Calculated properties

rhombohedral sodium yttrium oxide (NaYO₂) (R3̄m) by GGA-PBEsol -> C33 122.0 GPa, C44 35.10 GPa, Poisson's ratio ν_H in the Hill approximation 0.239, polycrystalline longitudinal elastic wave velocity v_l 6.112 km s⁻¹, aggregate shear-wave velocity V_S 3.581 km s⁻¹, θ_D^el 494.0 K